Simulation summary

Compound, Space group, Theory, Theoretical smallest direct gap [eV]
SnBa2O2S2, P21/m, HSE06, 3.523
BeCd5S4Te2, P3m1, HSE06, 0.692